We ran transition-state theory on r2SCAN+rVV10 on the reaction O-H* + SiMe(NMe2)3 → O-SiMe(NMe2)2* + HNMe2 (SiMe(NMe2)3 = tris(dimethylamino)(methyl)silane) on amorphous SiO₂ with 4.1×10¹⁴ OH/cm² (1.45 nm² supercell, gas pressure 10 Pa) (remark: this method missed its lab check on sticking probabilities; one patch of a glass that a learned potential made; the slab has a lower form) and found that its log10 of the net turnover frequency in s⁻¹ at 150 °C, neglecting competing reactions is -0.5, its log10 of the net turnover frequency in s⁻¹ at 250 °C, neglecting competing reactions is -1.3, its log10 of the net turnover frequency in s⁻¹ at 350 °C, neglecting competing reactions is -1.7 and its log10 of the net turnover frequency in s⁻¹ at 450 °C, neglecting competing reactions is -2.1.